r²SCAN+rVV10 gives AgI (Cmcm) a conduction-band effective mass of 0.22 m_e. As measured, AgI (phase not stated) has an electron mass of 0.53 m_e (weighted average over directions). r2SCAN gives ordered CrSe0.5S0.5 (C2) a conduction-band effective mass of 0.44 m_e.